At the r2SCAN on r2SCAN+rVV10 geometries level, a C atom (bonded to 2 H and 2 C; one of 2 alike) of intact adsorbed Ru(EtCp)2 on bare Rh(111) slab (θ = 1.01 nm⁻²) (remark: partly dissociated, with a bond stretched by over 18%) shows a range of initial-state C 1s core-level shifts among like atoms (max − min) of 0.30 eV.